1. CoIrO$_6$Pr (P312, #149): r2SCAN+U shifted to the HSE06 gap ordinary-ray index of refraction at a wavelength of 589 nm 3.14, n (E ∥ c, λ = 589 nm) 3.23
2. Cl$_6$HgRbU (P$\bar{3}$1c, #163): r2SCAN+rVV10 shifted to the HSE06 gap ordinary-ray index of refraction at a wavelength of 589 nm 1.11, n (E ∥ c, λ = 589 nm) 1.49
3. ClH$_2$LuO$_2$ (Pnma, #62): r2SCAN+rVV10 shifted to the HSE06 gap refractive index for 589 nm light polarised parallel to the a-axis 1.87, refractive index along the b axis at 589 nm 1.87, n (E ∥ c, λ = 589 nm) 1.82
4. Ag(AsF6)F (Pnma): r2SCAN shifted to the HSE06 gap refractive index for 589 nm light polarised parallel to the a-axis 2.24, refractive index along the b axis at 589 nm 1.48, n (E ∥ c, λ = 589 nm) 1.50
5. FeO$_5$S (C2/c, #15): r2SCAN+U shifted to the HSE06 gap RI at 589 nm (almost normal to the bc plane) 2.18, refractive index along the b axis at 589 nm 2.48, refractive index n for 589 nm light polarised at 4° to the c axis 3.83
6. IrSe2F (C2/m): r2SCAN shifted to the HSE06 gap refractive index along the b axis at 589 nm 2.77, refractive index n for 589 nm light polarised at 46° to the c axis 3.86, index of refraction at 41° to the a-axis for a wavelength of 589 nm 4.82
7. O$_3$RaSe (P2$_1$/m, #11): r2SCAN shifted to the HSE06 gap refractive index n for 589 nm light polarised at 18° to the c axis 1.75, refractive index along the b axis at 589 nm 1.87, index of refraction at 35° to the a-axis for a wavelength of 589 nm 1.88
8. Ag$_3$Br$_2$Cl$_6$Sb (C2/m, #12): r2SCAN+rVV10 shifted to the HSE06 gap refractive index n for 589 nm light polarised at 26° to the c axis 0.81, refractive index along the b axis at 589 nm 1.11, index of refraction at 22° to the a-axis for a wavelength of 589 nm 1.98
9. RbCuAuCl6 (P1): r2SCAN+rVV10 shifted to the HSE06 gap RI at 589 nm (vibration direction 47° from b) 1.69, index of refraction at 42° to the a-axis for a wavelength of 589 nm 2.17, refractive index n for 589 nm light polarised at 42° to the c axis 2.34
10. IO$_3$ScSr$_2$ (P4/nmm, #129): r2SCAN shifted to the HSE06 gap + SOC ordinary-ray index of refraction at a wavelength of 589 nm 2.00, n (E ∥ c, λ = 589 nm) 2.03
11. Cs$_3$O$_{21}$P$_7$Pb$_2$ (P$\bar{1}$, #2): r2SCAN shifted to the HSE06 gap + SOC RI at 589 nm (vibration direction 34° from b) 1.67, index of refraction at 32° to the a-axis for a wavelength of 589 nm 1.67, refractive index n for 589 nm light polarised at 39° to the c axis 1.69
12. B$_2$CaO$_4$ (P6$_3$, #173): r2SCAN shifted to the HSE06 gap ordinary-ray index of refraction at a wavelength of 589 nm 1.71, n (E ∥ c, λ = 589 nm) 1.72
13. TlH2PO4 (P-1): r2SCAN shifted to the HSE06 gap refractive index n for 589 nm light polarised at 40° to the c axis 1.74, index of refraction at 39° to the a-axis for a wavelength of 589 nm 1.74, refractive index along the b axis at 589 nm 1.75
14. LaNa$_3$Te$_6$Y$_2$ (C2/m, #12): r2SCAN shifted to the HSE06 gap + SOC n(589 nm, E ⊥ ab) 2.74, refractive index along the b axis at 589 nm 3.03, refractive index for 589 nm light polarised parallel to the a-axis 3.03
15. zircon-type HoO$_4$V: r2SCAN shifted to the HSE06 gap ordinary-ray index of refraction at a wavelength of 589 nm 2.02, n (E ∥ c, λ = 589 nm) 2.21
16. CaFe4O6 (Cmcm): r2SCAN+U shifted to the HSE06 gap refractive index for 589 nm light polarised parallel to the a-axis 2.45, refractive index along the b axis at 589 nm 1.98, n (E ∥ c, λ = 589 nm) 2.36
17. C$_{28}$H$_{26}$N$_4$O$_8$ (P$\bar{1}$, #2): r2SCAN+rVV10 shifted to the HSE06 gap index of refraction at 32° to the a-axis for a wavelength of 589 nm 1.51, refractive index n for 589 nm light polarised at 23° to the c axis 1.89, RI at 589 nm (vibration direction 60° from b) 1.96
18. B$_7$Mg (Imma, #74): r2SCAN shifted to the HSE06 gap refractive index for 589 nm light polarised parallel to the a-axis 3.07, refractive index along the b axis at 589 nm 3.21, n (E ∥ c, λ = 589 nm) 3.07
19. HfZrNi2Sn2 (Pm): r2SCAN shifted to the HSE06 gap refractive index along the b axis at 589 nm 4.24, index of refraction at 51° to the a-axis for a wavelength of 589 nm 4.26, refractive index n for 589 nm light polarised at 32° to the c axis 4.27
20. BrO$_2$SbSr (Cmcm, #63): r2SCAN shifted to the HSE06 gap refractive index for 589 nm light polarised parallel to the a-axis 2.08, refractive index along the b axis at 589 nm 2.00, n (E ∥ c, λ = 589 nm) 2.12
21. RbO2H2F (P-421m): r2SCAN shifted to the HSE06 gap ordinary-ray index of refraction at a wavelength of 589 nm 1.42, n (E ∥ c, λ = 589 nm) 1.49
22. Cu$_3$Ga$_2$O$_{18}$Se$_6$ (P2$_1$/c, #14): r2SCAN shifted to the HSE06 gap refractive index n for 589 nm light polarised at 43° to the c axis 1.93, refractive index along the b axis at 589 nm 1.95, index of refraction at 37° to the a-axis for a wavelength of 589 nm 1.98
23. monoclinic As$_2$Te$_3$: r2SCAN+rVV10 shifted to the HSE06 gap refractive index along the b axis at 589 nm 5.32, refractive index n for 589 nm light polarised at 8° to the c axis 5.71, RI at 589 nm (almost normal to the bc plane) 6.50; vs experimental value: As2Te3 (phase not stated): refractive index 3.8 (film, wavelength 1-8 um)
24. BaF$_7$W (P2$_1$/m, #11): r2SCAN+U shifted to the HSE06 gap refractive index along the b axis at 589 nm 1.62, index of refraction at 30° to the a-axis for a wavelength of 589 nm 1.63, refractive index n for 589 nm light polarised at 34° to the c axis 1.66
25. KTmCl4 (C2/c): r2SCAN+rVV10 shifted to the HSE06 gap refractive index n for 589 nm light polarised at 5° to the c axis 1.64, RI at 589 nm (almost normal to the bc plane) 1.65, refractive index along the b axis at 589 nm 1.66
26. O$_{13}$Re$_2$S$_2$ (Pbcm, #57): r2SCAN+rVV10 shifted to the HSE06 gap refractive index for 589 nm light polarised parallel to the a-axis 2.06, refractive index along the b axis at 589 nm 2.09, n (E ∥ c, λ = 589 nm) 2.14
27. YScTe3 (P21/m): r2SCAN+rVV10 shifted to the HSE06 gap refractive index along the b axis at 589 nm 3.49, n(589 nm, E ⊥ ab) 3.46, refractive index for 589 nm light polarised parallel to the a-axis 3.50
28. Cu2CoF9 (C2/m): r2SCAN+U shifted to the HSE06 gap refractive index n for 589 nm light polarised at 20° to the c axis 2.11, refractive index along the b axis at 589 nm 2.13, index of refraction at 20° to the a-axis for a wavelength of 589 nm 2.14
29. Ca$_2$K$_3$Te$_6$U (C2/m, #12): r2SCAN+rVV10 shifted to the HSE06 gap refractive index along the b axis at 589 nm 2.34, refractive index n for 589 nm light polarised at 49° to the c axis 2.44, index of refraction at 31° to the a-axis for a wavelength of 589 nm 2.67
30. UO$_2$(C$_2$O$_4$)·3H$_2$O (P2$_1$/c, #14): r2SCAN+rVV10 shifted to the HSE06 gap refractive index along the b axis at 589 nm 1.57, refractive index n for 589 nm light polarised at 23° to the c axis 1.61, index of refraction at 44° to the a-axis for a wavelength of 589 nm 1.71
31. SrTe (P6$_3$/mmc, #194): r2SCAN+rVV10 shifted to the HSE06 gap ordinary-ray index of refraction at a wavelength of 589 nm 2.46, n (E ∥ c, λ = 589 nm) 2.49; vs experimental value: SrTe (Fm-3m): refractive index 2.408 (at 589 nm), refractive index 2.41 (at 589 nm)
32. K$_4$Nb$_2$O$_{23}$Si$_8$ (P$\bar{1}$, #2): r2SCAN shifted to the HSE06 gap refractive index n for 589 nm light polarised at 23° to the c axis 1.62, RI at 589 nm (vibration direction 50° from b) 1.63, index of refraction at 42° to the a-axis for a wavelength of 589 nm 1.67